DFT results

The (11-20) surface of KCaCO3F in P-6m2 (12.7 Å film) was studied in GGA-PBEsol, where its average nearest-neighbor distance equals 1.762 Å, its geometric slab thickness excluding atomic radii equals 12.23 Å and its min. internuclear distance equals 1.266 Å.
MoFe (0 1 0) in Cmme, no. 67 (slab thickness = 8.3 Å) was studied in GGA-PBEsol, where its average nearest-neighbor distance equals 2.501 Å, its geometric slab thickness excluding atomic radii equals 6.296 Å and its min. internuclear distance equals 2.418 Å.
Within GGA-PBEsol, a neutral W-on-Ti antisite in TiTaWN3 in P3m1 (24-atom cell, from the pure elements) is found to have a ΔE_f of 2.40 eV.
Within GGA-PBEsol, the (11-20) surface of ScZnInO4 in R3m (6.8 Å film) is found to have an electron affinity of 3.65 eV.